Q: What does GGA-PBEsol give for a neutral Hf vacancy (V_Hf) in Ga2Cu2Ni2TiHf in P-4m2 (32-atom cell, chemical potentials of the pure elements)?
A: The formation energy is 0.96 eV.

Task: estimate the AM05 result for a neutral Sc vacancy (6-fold site) in Sc3Al3N2O6 in C2/m (28-atom cell, from the pure elements) (remark: doubtful: it includes the strain energy of another functional's geometry).
Answer: formation energy 10.06 eV

Q: What does PET-MAD-S 1.6 (machine-learned potential) give for a neutral Sb vacancy (V_Sb) (site 1 of 4) in Al4Ga3P3Sb4 in Cm (42-atom cell, chemical potentials of the pure elements)?
A: The formation energy is 3.14 eV.

Task: estimate the vdW-DF2 result for a neutral Se vacancy (V_Se) in CuTlSe in P4/nmm (24-atom cell, chemical potentials of the pure elements) (remark: doubtful: it includes the strain energy of another functional's geometry).
Answer: formation energy 0.89 eV

Q: What does GGA-PBEsol give for a neutral Se vacancy (V_Se) (site 4 of 7) in ScY4Se7 in Cm (36-atom cell, chemical potentials of the pure elements)?
A: The formation energy is 4.05 eV.

Task: estimate the SCAN result for a neutral H interstitial in Mg2Ge in P31m (27-atom cell, Ge-rich) (remark: doubtful: it includes the strain energy of another functional's geometry).
Answer: formation energy 0.33 eV

Q: What does GGA-PBEsol give for a neutral Si-on-Ge antisite defect (Si_Ge) (site 1 of 2) in ordered Ge0.75Si0.25O2 in C2 (24-atom cell, chemical potentials of the pure elements)?
A: The formation energy is -3.49 eV.

Q: What does DFT-LDA give for a neutral P vacancy (V_P) (site 2 of 2) in Al4NP2As in Cm (32-atom cell, chemical potentials of the pure elements) (remark: doubtful: it includes the strain energy of another functional's geometry)?
A: The formation energy is 3.39 eV.